We ran GGA-PBEsol on MnCo2Al3 (P4/mmm) and found that its formation energy is -0.5 eV per atom.

We ran PET-OMAD-S (machine-learned potential) on Ti5WZn2 (I4/mmm) (remark: doubtful: the cell is unstable against strain in DFT) and found that its elastic constant C44 is 59.95 GPa, its Poisson's ratio (Hill average) is 0.405, its longitudinal speed of sound in a polycrystal is 4.566 km/s, its transverse speed of sound in a polycrystal is 1.825 km/s and its elastic Debye temperature is 246.9 K.

When SnZnGe2O6 (R3) is calculated with HSE06+BSE, the reflectance at 589 nm is 12.93 % and the refractive index at 589 nm is 2.123.

We ran r²SCAN on Cu$_{3}$AsTe$_{4}$ (I$\bar{4}$2m) and found that its volume is 26 Å³ per atom.